Simulation summary

CoIrLaSi2 (I-4m2, tetragonal), Ni_Co, sublattice concentration 1/5 by HSE (remark: doubtful: it includes the strain energy of another functional's geometry) → substitution energy E_sub -0.29 eV